First-principles data

At the GGA-PBEsol level, SnPb2TeO4Br2 (Amm2) (remark: doubtful: the cell and its end members may not have kept one structure) shows a ΔH_mix relative to Pb3TeO4Br2 (Amm2) and Sn3TeO4Br2 (Amm2) of -21.42 meV per atom.